First-principles data

compound, symmetry, functional, remark, maximum zone-center phonon frequency (no LO-TO splitting) [cm-1]
Sc3YIn2Ga3Sb9, P31m, MACE-MPA-0 (machine-learned potential), without LO-TO splitting, 204